r2SCAN run on orthorhombic ordered W0.5Mo0.5Rh (space group No. 25) finished: worst-axis ρ0λ = 8.07 ×10⁻¹⁶ Ω m²
r2SCAN run on orthorhombic La3Ru2Pd2Ge4 (space group No. 71) finished: worst-axis ρ0λ = 29.2 ×10⁻¹⁶ Ω m²